First-principles data

gaseous VMe3⁺, rearranged, cation of: trimethylvanadium / ωB97M-V//ωB97X-D3(BJ) / ground-state multiplicity 4
free-standing (110) slab of polar orthorhombic (Pca21) HfO<sub>2</sub> with 8 cation layers, c-axis polarization, substitution of 2 F for one O on both sides of the slab (3 per side, cell area 36 Å²) / r2SCAN on r2SCAN+rVV10 geometries (remark: not checked against measurements; it may have no barrier to the lower form; only metastable) / γ<sub>surf</sub> (mean of both faces, relative to the crystal and free HF and H2O at 0 K) -1.04 J/m^2 / E<sub>rel</sub> w.r.t. bulk monoclinic P21/c, HF(g) and H<sub>2</sub>O(g) at 0 K -234.8 meV per cation / formation energy of the F-substituted slab from the clean slab and HF with loss of H<sub>2</sub>O, per O replaced by 2 F (negative if favourable) -2.174 eV / magnitude of the vacuum-level step across the film 0.00 eV
tetragonal Zn<sub>12</sub>Y (I4/mmm, No. 139), crystal structure from r2SCAN / HSE06 hybrid DFT / a-axis ρ₀λ figure of merit in the constant-mean-free-path approximation 20.3 ×10⁻¹⁶ Ω m² / resistivity–mean free path product for transport along c, constant-λ approximation 11.1 ×10⁻¹⁶ Ω m² / ρ·λ (constant-MFP model, with ρ taken as 3/Tr σ) 15.9 ×10⁻¹⁶ Ω m²
Hf(NH3)CpCl2 adsorbed on Hf/N-terminated HfN(100) / rev-vdW-DF2 (remark: this method missed its lab check; the program warned about an electronic state; some starts fell apart, so it may be short-lived) / E<sub>form</sub> (ref. Hf(s), CH<sub>4</sub>(g), HCl(g), NH<sub>3</sub>(g), H<sub>2</sub>(g)) -1.00 eV
gaseous tBuSH, name: tert-butanethiol / binary-encounter-Bethe (BEB) theory on Hartree-Fock orbitals with an ωB97M-V threshold (remark: not checked against measurements) / total electron-impact ionization cross section at 70 eV 14.5 Å² / total electron-impact ionization cross section at 100 eV 14.0 Å² / total electron-impact ionization cross section at 200 eV 10.9 Å² / total electron-impact ionization cross section at 500 eV 6.30 Å² / total electron-impact ionization cross section at 1000 eV 3.79 Å²
a vacancy of S in free-standing monolayer WS2 (2H) under 4% biaxial tension / dielectric-dependent range-separated hybrid r2SCAN / stable charge state at midgap Fermi level 0.00 e / maximum stable defect charge q<sub>max</sub> 0.00 e / stable charge state, min. -1 e
free-standing (100) slab of polar orthorhombic (Pca21) ZrO<sub>2</sub> with 6 cation layers, polar axis [001], H<sub>2</sub>O-covered surfaces (3 H<sub>2</sub>O/26 Å² each) / r2SCAN+rVV10 (remark: not checked against measurements) / energy with respect to the bulk monoclinic (P21/c) phase and isolated H<sub>2</sub>O at 0 K -110.1 meV per cation / parent bulk phase energy with the monoclinic (P21/c) bulk set to zero 34.8 meV per cation
amorphous Si3N4 with 4.3 NH2 and 4.3 NH per nm², reaction N-H* + MoCl5 → N-MoCl4* + HCl at a full inhibitor layer of acetic acid (bound by AcOH + NH2* → C2H3O2* + NH3; 4.3 per nm²), 1.16 nm² cell, gas at 10 Pa / transition-state theory on rev-vdW-DF2//r2SCAN+rVV10 (remark: not checked against measurements; a higher saddle may lie on the way; from a constrained structure, not a true saddle; its edge-sharing tetrahedra may be unusually reactive; one patch of a glass that a learned potential made; the slab has a lower form; with estimated vibrations) / Arrhenius E<sub>a</sub> of the reaction from the adsorbed state at 400 °C 0.62 eV / log10(k/s⁻¹) from the adsorbed state at 400 °C 8.6 / log10 of the reactive uptake coefficient at 400 °C -5.4
Ga substituting for one Ni atom at a depth of 3.8 Å in Si-terminated NiSi<sub>2</sub>(111) / BEEF-vdW on rescaled rev-vdW-DF2 geometries (remark: the same calculation in rev-vdW-DF2 missed its lab check on pure metals) / substitution energy of Ga for Ni (Ga referenced to gas-phase GaH<sub>3</sub> minus 3/2 H<sub>2</sub>, Ni to ferromagnetic bulk Ni) 1.88 eV
gaseous LuI2, name: lutetium diiodide / PBE0-D3(BJ)//ωB97X-D3(BJ) (remark: not checked against measurements; probably a little low, as the bonds to iodine come out too short) / electron affinity (vertical) 1.58 eV / anion vertical electron detachment energy (VEDE) 1.81 eV
cubic C (carbon) (Fd-3m, No. 227), Y substitutional (Y<sub>C</sub>), chemical potentials referenced to the elemental phases / r2SCAN with HSE06 band edges (remark: not converged with the cell's size; not checked against measurements) / formation energy (E<sub>F</sub> = E<sub>g</sub>/2) 16.39 eV / most stable charge state with the Fermi level at midgap -1 e
the gas-phase dissociative ionization e⁻ + GaMe3(OMe2) → GaMe2(OMe2)⁺ + CH3 + 2 e⁻ / PBE0-D3(BJ)//ωB97X-D3(BJ) (remark: not checked against measurements) / 0 K thermochemical threshold energy 8.09 eV
the gas-phase reaction Al(CH3)Br2 → AlBr + CH3Br / PBE0-D3(BJ) (remark: not checked against measurements) / molar enthalpy of reaction at 298 K 282.9 kJ/mol / reaction entropy at 298 K and 1 bar 134 J/(mol K)
bare copper(111), tetrakis(dimethylamido)zirconium adsorbed on a full inhibitor layer of butanethiol (bound by BuSH → C4H9S* + ½ H2; 6.1 per nm²), in-plane cell area 1.48 nm² / optB88-vdW//r2SCAN+rVV10 (remark: not checked against measurements) / energy of molecular adsorption, with negative values meaning bound -0.68 eV
non-crystalline In–Ga–Zn oxide with [In]:[Ga]:[Zn] = 1:1:2, Zn atom (neighbours O at 1.94, 1.97, 1.98 and 2.07 Å; nearest metal Zn at 2.77 Å; 4.98 Å from the defect) at an O vacancy (charge +1; the missing O was bonded to 1 Ga and 2 Zn; nearest metals Ga at 1.9 Å, Zn at 2.1 Å, Zn at 2.5 Å, Zn at 3.2 Å and Ga at 3.3 Å) / r2SCAN meta-GGA (remark: a learned potential made the glass; this form is never the stable one in HSE06) / spin-up minus spin-down s-electron count in the atomic PAW sphere 0.002 electrons / p contribution to the atom's net spin in its projector augmented-wave (PAW) sphere 0.002 electrons / d component of the site-projected spin magnetisation (PAW sphere) 0.003 electrons
tetragonal (P42/nmc) Hf0.5Zr0.5O2 with Ni on 6.25% of the cation sites and compensating vacancies on 3.12% of the O sites, stress-free, one quasi-random Hf15Zr15Ni2O62 cell / DFT-LDA (remark: not checked against measurements) / computed bandgap energy (counting any defect levels) 0.95 eV
low-density amorphous InGaZnO<sub>4</sub> (5.53 g/cm³), Zn atom (bonded to 3 O; to 4 O without the defect; 3.08 Å from the defect) at interstitial H (charge +1; as a hydroxyl; nearest metals Ga at 2.5 Å, In at 2.7 Å, In at 2.7 Å, In at 2.8 Å and Zn at 3.1 Å) / r2SCAN meta-GGA (remark: not checked against measurements; a learned potential made the glass; without the cell's charged background, about 0.2 eV higher per unit of positive charge; with the core hole its sign may differ) / initial-state zinc 1s core-electron binding energy minus its mean value in the film without defects 0.78 eV / initial-state Zn 1s core-level binding energy shift relative to the same atom in the defect-free structure 0.23 eV
initial complex of Ir(CH2CHCH2)(CO)3 with AlCl3 on the gas-phase ligand-exchange pathway to IrCl(CO)3 + Al(CH2CHCH2)Cl2, spin multiplicity 1 / r2SCAN-D4//ωB97X-D3(BJ) (remark: not checked against measurements) / enthalpy relative to the separated reactants at 298 K -87.1 kJ/mol
CH3F adsorbed on bare Co(0001), coverage 1.19 per nm², intact / rev-vdW-DF2 (remark: the same calculation in r2SCAN+rVV10 missed its lab check) / ΔE<sub>ads</sub> (negative means binding) -0.22 eV
unsupported w-GaN(11-20) film (P6_3mc, 5 cation layers), adsorbate-free / one-shot HSE06 on r2SCAN+rVV10 orbitals and geometries (remark: not checked against measurements; the k-mesh can miss a band edge) / electron affinity (EA) based on the bulk conduction band edge, averaged over the top and bottom surfaces 3.59 eV
non-crystalline In–Ga–Zn oxide with [In]:[Ga]:[Zn] = 4:2:3, In atom (neighbours O at 2.02, 2.14, 2.16, 2.20 and 2.24 Å; nearest metal Zn at 2.99 Å; 2.41 Å from the defect) at an O vacancy (charge +1; the missing O was bonded to 4 In; nearest metals In at 2.2 Å, In at 2.3 Å, In at 2.4 Å, In at 2.5 Å and In at 3.2 Å) / LAK on r2SCAN geometries (remark: not checked against measurements; a learned potential made the glass; it may ionize in a larger cell; the isotropic part lacks core polarization; this form is never the stable one in HSE06) / Fermi contact term for ¹¹⁵In 523 MHz / ¹¹⁵In hyperfine interaction along the principal axis of weakest coupling 504 MHz / intermediate-magnitude principal value of the ¹¹⁵In hyperfine tensor 505 MHz / ¹¹⁵In hyperfine coupling tensor principal component (largest in magnitude) 559 MHz
diffusion of subsurface F toward the Si-terminated CoSi<sub>2</sub>(111) surface, most weakly bound atom of a 4.0 atoms/nm² F adlayer (2 per cell), the rest remaining adsorbed, from its most stable site at a depth of 2.58–5.16 Å to its most stable subsurface site within 2.58 Å of the surface / r2SCAN+rVV10 on rescaled rev-vdW-DF2 geometries (remark: not checked against measurements; the thin clean slab is slightly more stable with its upper planes slid; a whole plane shifted sideways, so it may depend on the slab's size; the saddle leads to a state with a displaced host atom) / overall electronic energy barrier (w/o ZPVE) 0.36 eV
reduced-density amorphous SiO<sub>2</sub>, one Ne atom, at the transition state in the bottleneck of one simulation cell, centered 3.08 Å from the nearest atom of the unperturbed glass, shortest contact Ne···O 3.08 Å / r2SCAN+rVV10 (remark: the glass is a bond-switching model; the barrier is only a lower bound for its path; a lower path may be missing; the top is approximate, as no saddle converged) / QTAIM charge of Ne -0.01 e / maximum displacement d<sub>max</sub> of any glass atom 0.02 Å / strain energy of the glass network 0.00 eV
non-crystalline In–Ga–Zn oxide with [In]:[Ga]:[Zn] = 1:2:1, O atom (bonded to 3 Ga; 3.04 Å from the defect) at interstitial H (charge +1; as a hydroxyl; nearest metals Zn at 2.5 Å, Zn at 2.5 Å, Zn at 2.5 Å, Ga at 3.2 Å and Ga at 3.2 Å) / r2SCAN meta-GGA (remark: not checked against measurements; a learned potential made the glass; without the cell's charged background, about 0.2 eV higher per unit of positive charge; with the core hole its sign may differ) / initial-state oxygen 1s core-electron binding energy minus its mean value in the film without defects 0.59 eV / initial-state O 1s core-level binding energy shift relative to the same atom in the defect-free structure 0.05 eV
interstitial H near the Si<sub>3</sub>N<sub>4</sub>/GaN interfaces on both polar faces, 5.4 Å into the GaN from interface 2, the N face, (000-1), of GaN against Si3N4, bonded to 1 Ga + 1 N at charge +1, bonded to 3 Ga at charge -1 / HSE06 hybrid DFT (remark: one site in one model; the H stays a proton, with its electrons on the stack's own atoms; this method missed its lab check) / spacing of the (q/q−1) and (q+1/q) charge transition levels, U_eff = ε(q/q−1) − ε(q+1/q), at q = 0 -1.63 eV
β-ZrF4(100), ligand transfer F* + SiCl2(CH3)2 → Cl* + SiFCl(CH3)2, which hands Cl to a top Zr atom (originally bonded to 6 F), 1.54 nm² cell / transition-state theory on r2SCAN+rVV10 (remark: this method missed its lab check on barriers) / log10 of the rate in s⁻¹ at which a free site reacts over the barrier with the gas at 1 Torr, 150 °C -3.0 / log10 of the rate in s⁻¹ at which a free site reacts over the barrier with the gas at 1 Torr, 250 °C -2.5 / log10 of the rate in s⁻¹ at which a free site reacts over the barrier with the gas at 1 Torr, 350 °C -2.1 / log10(k/s⁻¹) from the adsorbed state at 150 °C -0.4 / log10(k/s⁻¹) from the adsorbed state at 250 °C 2.0 / log10(k/s⁻¹) from the adsorbed state at 350 °C 3.6
tetragonal TlPt<sub>5</sub>P (P4/mmm, No. 123), crystal structure from r2SCAN / LAK + Boltzmann transport with a constant mean free path (remark: the same calculation in r2SCAN missed its lab check) / apparent carrier density 1/(e·abs(⟨R<sub>H</sub>⟩)) at 295 K 1.12 ×10²² cm⁻³ / μ<sub>H</sub>(295 K) per nm of mean free path 2.12 cm²/(V s)
activated complex in the gas-phase protolytic reaction between RhCl3 and HCOOH that yields Rh(HCOO)Cl2 and HCl, on the triplet potential energy surface / ωB97X-D3(BJ) / d(Rh–Cl) of the breaking bond 2.53 Å / Mayer bond order for the Rh-Cl bond being cleaved 0.47 / d(H–O) of the breaking bond 1.65 Å / Mayer bond order for the H-O bond being cleaved 0.09 / r(Rh–O) for the bond being formed 2.02 Å / Mayer bond order of the incipient Rh···O bond 0.71
gaseous GaFBr2 / RPBE//r2SCAN+rVV10 (remark: only r2SCAN+rVV10 has a lab check's verdict) / ΔE<sub>dim</sub> per dimer, negative when the dimer is bound -0.95 eV
SiCl<sub>3</sub>CH<sub>3</sub>(ads) → SiCl<sub>2</sub>CH<sub>3</sub>(ads) + Cl(ads) on the Mo(110) surface / rev-vdW-DF2 (remark: this method missed its lab check; the saddle is mainly another motion than the bond's breaking) / barrier height from the adsorbed reactant to the transition state 0.22 eV / E<sub>TS</sub> − E(gas-phase reactant) -0.47 eV
interstitial O segregated to the CoAl(110)/3C-SiC(111) interface with Si termination of the SiC, 0.90 nm² of interface per solute atom, surface cell ratio 8:11, relative rotation 12.4°, residual SiC strain 3.1% / -3.3% / r2SCAN meta-GGA (remark: not checked against measurements; an idealized interface, with no sites tried inside the SiC; may not be fully relaxed; the host has moments that may be an artifact; the interface was relaxed in a higher electronic state; includes a transfer of charge that parted faces wouldn't have) / surface segregation energy of an interstitial solute from bulk CoAl onto the SiC fracture surface (< 0 when bound) -4.44 eV
neon–tantalum neutral-atom pair in isolation, ΔE = E<sub>pair</sub> − ΣE_atom, lowest electronic state identified / scalar-relativistic CCSD(T) (remark: not checked against measurements; lacks spin-orbit coupling, which matters here) / interatomic potential energy U(r) at r = 0.8 Å 192.8 eV / interatomic potential energy U(r) at r = 0.9 Å 119.2 eV / interatomic potential energy U(r) at r = 1 Å 76.18 eV / interatomic potential energy U(r) at r = 1.1 Å 49.38 eV / interatomic potential energy U(r) at r = 1.2 Å 32.16 eV / interatomic potential energy U(r) at r = 1.3 Å 21.07 eV